Simulation summary

When a self-standing TiO2(100) film of 6 cationic layers derived from the bulk brookite structure (indices based on a 9.2 × 5.4 × 5.1 Å unit cell, +2% in-plane biaxial strain, no adsorbates) is calculated with PBEsol on r²SCAN+rVV10 geometries (remark: not checked against measurements; these methods wrongly put other TiO2 phases below rutile), the energy relative to the bulk rutile (P42/mnm) phase without strain is 237.2 meV per cation and the energy of the equally strained crystal that it was cut from relative to the bulk rutile (P42/mnm) phase without strain is -19.4 meV per cation.